{"formula": "TiO2(110) (rutile, clean surface)", "case": "surface Ti atom (bonded to 4 O, and to 2 F of the adsorbate; 1.2 Å below the adsorbate-free surface's top heavy atom; Ti-O 1.82 to 2.00 Å, Ti-adsorbate F 1.87 to 2.13 Å) beside reacted MoF6 (split into F4MoO (with O from the slab, on O and Ti) and 2 × F (on Ti)), adsorbed at an areal density of 0.87/nm²", "xc": "r2SCAN on r2SCAN+rVV10 geometries", "remark": "other products may be lower", "ground-state Bader charge of Ti [e]": 2.36}